DFT (r2SCAN) gives Ti3ZnO (Pm-3m) a volume per atom of 14 Å³/atom.